| crystal | system | method | remark | net Mo GPC at 200 °C [atoms/nm²] | net Si GPC at 200 °C [atoms/nm²] |
|---|---|---|---|---|---|
| thermal ALD of MoSi2 on Si-terminated hexagonal MoSi2(10-11) from Mo((CH3)3CN)2(N(CH3)2)2, then SiH3Cl | doses: 10 Pa for 2 s then 100 Pa for 10 s, with 5 s purges | a mean-field microkinetic model on r2SCAN+rVV10//rev-vdW-DF2 (worse than guessing on published processes) | this model missed its lab check; growth from the precursor alone may be false; the model has no sink for the precursor's carbon, so any that stays limits growth; some by-products' volatility is assumed; saturation is unsure, as dense layers rebuild the surface; self-limited growth, off the film's composition, with solid C favoured | 0.21 | 0.12 |